First-principles data

crystal; space group; case; theory; remark; result
Ni2Pt7Co2Fe3; #123; aluminum substituting for platinum (next to 8 Co and 4 Pt), 14.3% Al; vdW-DF-cx; -; "mean density of states in a window of roughly ±0.4 eV centred on EF 1.103 states/eV per atom; spin polarisation near the Fermi level -33.15 %; total spin magnetic moment of the cell 13.47 μ_B; maximum local spin moment 2.890 μ_B"
Zn4Au3Ba2Ge; #115; neutral antisite gold on the zinc sublattice (site 1 of 3), 30-atom cell; r2SCAN; -; mean density of states in a window of roughly ±0.4 eV centred on EF 0.408 states/eV per atom
Pd7Ti; #139; -; PBEsol; doubtful; mean density of states in a window of roughly ±0.4 eV centred on EF 0.833 states/eV per atom
AlGaNbTi; #47; lead substituting for gallium, 1 in 8; N12; -; mean density of states in a window of roughly ±0.4 eV centred on EF 0.588 states/eV per atom
Cu15Ni; #187; neutral copper vacancy (site 1 of 5), 48-atom cell; PBEsol; -; mean density of states in a window of roughly ±0.4 eV centred on EF 0.377 states/eV per atom
Y2Ag2Ga3; C2/m; -; r2SCAN+D3(BJ)-ATM+SOC; -; mean density of states in a window of roughly ±0.4 eV centred on EF 0.420 states/eV per atom
CuPt4Se8; #166; -; vdW-DF3-opt1; -; mean density of states in a window of roughly ±0.4 eV centred on EF 0.271 states/eV per atom
NiPt3Co2; #123; -; LDA (VWN); -; "mean density of states in a window of roughly ±0.4 eV centred on EF 1.332 states/eV per atom; spin polarisation near the Fermi level -41.26 %; maximum local spin moment 1.899 μ_B"
Co4Ti3Ge4; #71; -; PBEsol; -; mean density of states in a window of roughly ±0.4 eV centred on EF 0.769 states/eV per atom
Sc8SiAs3Te4; R-3m; Cl substituting for Te (site 1 of 2), 1 in 8; HSE06; -; mean density of states in a window of roughly ±0.4 eV centred on EF 0.347 states/eV per atom
Zn11Yb; #141; neutral antisite ytterbium on the zinc sublattice (site 1 of 3), 24-atom cell; r2SCAN+SOC; -; mean density of states in a window of roughly ±0.4 eV centred on EF 1.240 states/eV per atom
AuInAs2; #12; neutral gold vacancy, 36-atom cell; HISS; -; mean density of states in a window of roughly ±0.4 eV centred on EF 0.220 states/eV per atom
NiMgP; #194; arsenic substituting for phosphorus, 1 in 8; MN15-L; -; mean density of states in a window of roughly ±0.4 eV centred on EF 0.472 states/eV per atom
GaAuZr4N2; #187; -; r2SCAN+SOC; -; mean density of states in a window of roughly ±0.4 eV centred on EF 0.414 states/eV per atom
Ag3Sr5; #69; -; HSE06; -; mean density of states in a window of roughly ±0.4 eV centred on EF 0.593 states/eV per atom
Mo3Ti; #65; -; PBEsol; doubtful: the average over energy may be far from the value at the Fermi level itself, and can even change the other way; mean density of states in a window of roughly ±0.4 eV centred on EF 0.856 states/eV per atom